Calculated properties

With r2SCAN, we obtain for Be-doped AlSb (10^18.35 cm⁻³) grown at 600 °C with an anion share of 0.55 a log10 of the holes per cm³ of 18.33, an acceptor level of 0.0293 eV and a supersaturation of -0.359 eV.